Crystal, Theory, Remark, Pt-C distance in the transition state (breaking bond) [Å], Magnitude of the transition state's imaginary frequency (rigid slab) [cm-1], Net Bader charge on the adsorbate in the transition state [e], Zero-point correction to the forward barrier [eV]
reaction Pt(MeCp)(CH3)3* → Pt(CH3)3* + (MeCp)* on Si-terminated PtSi(011) (axes b < a < c), rev-vdW-DF2, further bonds break past the saddle, 2.83, 52, -1.05, -0.14
Pt(CH₃)(CO)* → Pt(CH₃)* + CO* on Pt(111), rev-vdW-DF2, -, 2.62, 121, 0.03, -0.02